{"compound": "rhombohedral Cd7Se3Te4", "space_group": "R3m", "method": "hybrid DFT (HSE06)", "atomic volume [Å^3/atom]": 32.5}
{"compound": "monoclinic Sr2H4Se3S", "space_group": "Cm", "method": "PET-MAD-S 1.6+D3(BJ) (machine-learned potential)", "atomic volume [Å^3/atom]": 23.6}